First-principles data

Ta2CuCS2 [P3m1]
functional: PBEsol
remark: without LO-TO splitting
highest zone-center phonon: 667 cm⁻¹

Sr3ZnO4 [Amm2]
functional: MACE-MPA-0 (machine-learned potential)
remark: without LO-TO splitting
highest zone-center phonon: 460 cm⁻¹

C9H4IN3S2 [P21/c]
functional: rVV10
remark: doubtful: it relaxed to a cell whose proportions differ from the given one's by over 8%; without LO-TO splitting
highest zone-center phonon: 3147 cm⁻¹

B2 WMo, biaxially strained by +2% in the (001) plane, cell otherwise fixed
functional: EAM (force field)
remark: without LO-TO splitting
highest zone-center phonon: 181 cm⁻¹

Sc4AsTe2Se [I4/mmm]
functional: MACE-MPA-0 (machine-learned potential)
remark: without LO-TO splitting
highest zone-center phonon: 237 cm⁻¹

CoCu5 [P2/m]
functional: SevenNet-l3i5 (machine-learned potential)
remark: without LO-TO splitting
highest zone-center phonon: 290 cm⁻¹

Sc3AuGa3Ge2 [P-62m]
functional: PBEsol
remark: without LO-TO splitting
highest zone-center phonon: 244 cm⁻¹

In3Ga2BN6 [P3m1]
functional: PET-OMAD-S (machine-learned potential)
remark: without LO-TO splitting
highest zone-center phonon: 1162 cm⁻¹

TiRhCoTl [F-43m]
functional: SevenNet-0 (machine-learned potential)
remark: without LO-TO splitting
highest zone-center phonon: 153 cm⁻¹

Pt3Zn4 [R-3m]
functional: HSE06
remark: without LO-TO splitting
highest zone-center phonon: 214 cm⁻¹

Ca2Ni3CuGaSi [P3m1]
functional: MACE-MPA-0 (machine-learned potential)
remark: without LO-TO splitting
highest zone-center phonon: 320 cm⁻¹

Fe3Pt2PdNi6 [Pmm2]
functional: SevenNet-0 (machine-learned potential)
remark: without LO-TO splitting
highest zone-center phonon: 225 cm⁻¹